DFT results

Calculations on (1,3-cyclohexadiene)(p-cymene)ruthenium adsorbed on a full inhibitor layer of butanethiol (bound by BuSH → C4H9S* + ½ H2; 5.6 per nm²), less one molecule per cell, on clean TiN(100) (surface cell area 1.78 nm², p = 10 Pa) with transition-state theory on rev-vdW-DF2//r²SCAN+rVV10 (remark: not checked against measurements; the reference layer relaxed to a lower form; with estimated vibrations) yield a log10 of the fractional coverage of physisorbed or chemisorbed intact molecules in equilibrium with the gas at 250 °C, not counting reactions of -10.0.

Calculations on the reaction [C4H9S]* + Mo(NMe2)4 → NMe2* + [C4H9S]Mo(NMe2)3 (Mo(NMe2)4 = tetrakis(dimethylamido)molybdenum) at a full inhibitor layer of butanethiol (bound by BuSH → C4H9S* + ½ H2; 6.1 per nm²), less one molecule per cell, on bare W(110) (1.48 nm² cell, gas at 10 Pa) with transition-state theory on optB88-vdW//r²SCAN+rVV10 (remark: not checked against measurements; from a constrained structure, not a true saddle; the final products' energy is unknown; the reference layer relaxed to a lower form; with estimated vibrations) yield a log10(net TOF / s⁻¹) at 150 °C, without competing reactions of -66.2, a log10(net TOF / s⁻¹) at 250 °C, without competing reactions of -54.7 and a log10(net TOF / s⁻¹) at 350 °C, without competing reactions of -46.9.

Calculations on the reaction N-H* + Rh(acac)3 → N-Rh(acac)2* + Hacac (Rh(acac)3 = tris(acetylacetonato)rhodium) on amorphous Si3N4 surface with 4.3 NH2 nm⁻² and 4.3 NH nm⁻² (surface cell area 2.33 nm², p = 10 Pa) with transition-state theory on optB88-vdW//r²SCAN+rVV10 (remark: not checked against measurements; its edge-sharing tetrahedra may be unusually reactive; one patch of a glass that a learned potential made; the slab has a lower form) yield an Arrhenius-form activation energy for release of the gaseous product from the surface at 250 °C of 1.17 eV and a base-10 logarithm of the product desorption rate constant in s⁻¹ at 250 °C of 8.1.

Calculations on the reaction O-H* + Hf(NMe2)4 → O-Hf(NMe2)3* + HNMe2 (Hf(NMe2)4 = tetrakis(dimethylamido)hafnium) at a full inhibitor layer of CF3C2H4SH (bound by CF3C2H4SH + OH* → C3H4SF3* + H2O; 3.3 per nm²) on amorphous HfO2 with 6.7 OH per nm² (1.19 nm² cell, gas at 10 Pa) with transition-state theory on rev-vdW-DF2//r²SCAN+rVV10 (remark: not checked against measurements; an unconfirmed saddle; one patch of a glass that a learned potential made; the separated products may be too high; with estimated vibrations) yield a log10(net TOF / s⁻¹) at 150 °C, without competing reactions of -11.4, a log10(net TOF / s⁻¹) at 250 °C, without competing reactions of -10.8 and a log10(net TOF / s⁻¹) at 350 °C, without competing reactions of -10.3.

With r²SCAN+rVV10, we obtain for tricarbonyl(1,3-cyclohexadiene)ruthenium adsorbed on amorphous WO3 with 4.1 OH per nm² (a model of tungsten's native oxide) (1.46 nm² cell) (remark: one patch of a glass that a learned potential made) a Δμz of the cell on adsorption, with z along the outward normal and positive meaning positive end outward of 0.05 e Å, an adsorption-energy ZPE correction of 0.02 eV and an adsorption entropy from harmonic vibrational frequencies at 250 °C and 1 bar of -189 J/(mol K).

Calculations on the reaction [C6H5FN]* + Ru(tmm)(CO)3 → [C6H5FN]Ru(tmm)(CO)2* + CO (Ru(tmm)(CO)3 = tricarbonyl(trimethylenemethane)ruthenium) at a full inhibitor layer of FC6H4NH2 (bound by FC6H4NH2 → C6H5NF* + ½ H2; 2.5 per nm²), less one molecule per cell, on bare Ru(0001) slab (1.57 nm² supercell) with r²SCAN+rVV10 (remark: not checked against measurements) yield a reaction energy from the separated reactants to the adsorbed products of -1.15 eV and a ΔE_rxn (separated reactants → separated products) of 0.71 eV.

With rev-vdW-DF2//r²SCAN+rVV10, we obtain for the reaction HfCl4 → HfCl3* + Cl* at a full inhibitor layer of pyridine (bound by pyridine → C5H4N* + H*; 3.8 per nm²), less one molecule per cell, on clean C54-TiSi2(001) surface (1.57 nm² supercell) (remark: not checked against measurements; a higher saddle may lie on the way; the slab has a lower form) a barrier height measured from the adsorbed state of 1.67 eV.

With transition-state theory on r²SCAN+rVV10, we obtain for the reaction Hf(NMe2)4 → C8H23HfN4* + H* (by C-H scission, on the surface's metal atoms; Hf(NMe2)4 = tetrakis(dimethylamido)hafnium) at a full inhibitor layer of (dimethylamino)trimethylsilane (bound by SiMe3(NMe2) → SiC5H14N* + ½ H2; 1.9 per nm²), less one molecule per cell, on bare cubic TaN(100), distorted (surface cell area 1.54 nm², p = 10 Pa) (remark: not checked against measurements; the ideal slab's distortion is peculiar to this cell; with estimated vibrations) a kB T² d ln k/dT for the reaction from the adsorbed state at 250 °C of 1.21 eV, a base-10 logarithm of the Arrhenius A factor for reaction from the adsorbed precursor state in s⁻¹ at 250 °C of 13.1, a log10 of the forward rate constant from the adsorbed state (s⁻¹) at 250 °C of 1.4 and a log10 of the reaction probability per surface collision at 250 °C of -7.9.

Calculations on the reaction [C6H6N]* + HfCl4 → Cl* + [C6H6N]HfCl3 at a full inhibitor layer of aniline (bound by aniline + OH* → C6H6N* + H2O; 3.3 per nm²), less one molecule per cell, on OH-terminated hexagonal La2O3(0001) at a coverage of 10.0 OH nm⁻² (surface cell area 1.20 nm², p = 10 Pa) with transition-state theory on rev-vdW-DF2//r²SCAN+rVV10 (remark: not checked against measurements; from a constrained structure, not a true saddle; in the adsorbed product the ligand only bridges to the surface; the constraint may raise the top; the products lie above the transition state; the slab has a lower form; the surface has many forms, and lower ones may exist; with estimated vibrations) yield a log10(net TOF / s⁻¹) at 150 °C, without competing reactions of 4.2, a log10(net TOF / s⁻¹) at 250 °C, without competing reactions of 4.1 and a log10(net TOF / s⁻¹) at 350 °C, without competing reactions of 4.0.

Calculations on HfCl4 adsorbed on a full inhibitor layer of thiophene (bound by thiophene → C4H3S* + ½ H2; 4.7 per nm²), less one molecule per cell, on bare Cu(111) slab (1.48 nm² supercell) with transition-state theory on r²SCAN+rVV10 (remark: not checked against measurements; the inhibitors move aside, over an unknown barrier; with estimated vibrations) yield an Arrhenius activation energy for molecular desorption (250 °C) of 0.55 eV, a log10 of the pre-exponential for desorption of the adsorbed molecule without reaction, in s⁻¹, at 250 °C of 16.8, a base-10 logarithm of the rate constant for desorption of the intact molecule in s⁻¹ at 150 °C of 10.3, a base-10 logarithm of the rate constant for desorption of the intact molecule in s⁻¹ at 250 °C of 11.5 and a base-10 logarithm of the rate constant for desorption of the intact molecule in s⁻¹ at 350 °C of 12.4.

With transition-state theory on optB88-vdW//r²SCAN+rVV10, we obtain for the reaction RuCp2 → Ru(C5H5)* + C5H5* (opening one of the surface's Si-O bonds; RuCp2 = bis(cyclopentadienyl)ruthenium) on dried amorphous SiO2, with strained, exposed Si and 1.4 free OH per nm² (1.45 nm² cell, gas at 10 Pa) (remark: r2SCAN+rVV10 missed its lab check on sticking probabilities; an unconfirmed saddle; one patch of a glass that a learned potential made; the product can fall back, so it assumes a further step that takes 1 s; the slab has a lower form; with estimated vibrations) a log10(net TOF / s⁻¹) at 150 °C, without competing reactions of -10.1, a log10(net TOF / s⁻¹) at 250 °C, without competing reactions of -10.5, a log10(net TOF / s⁻¹) at 350 °C, without competing reactions of -10.7 and a log10(net TOF / s⁻¹) at 450 °C, without competing reactions of -10.8.

With ωB97M-V//r²SCAN+rVV10, we obtain for the reaction Mo(NtBu)2(NMe2)* + H2 → MoH(NtBu)2* + HNMe2 on hydroxylated monoclinic ZrO2(-111), with 4.5 bridging OH per nm², carrying the product of O-H* + Mo(NtBu)2(NMe2)2 → O-Mo(NtBu)2(NMe2)* + HNMe2 (1.33 nm² supercell) (remark: not checked against measurements) a barrier height measured from the adsorbed state of 1.95 eV, a ΔETS (vs. separated reactants) of 1.84 eV, a reaction energy from the separated reactants to the adsorbed products of -0.20 eV, a ΔE_rxn (separated reactants → separated products) of 0.80 eV and an E_des of the gaseous product of 0.99 eV.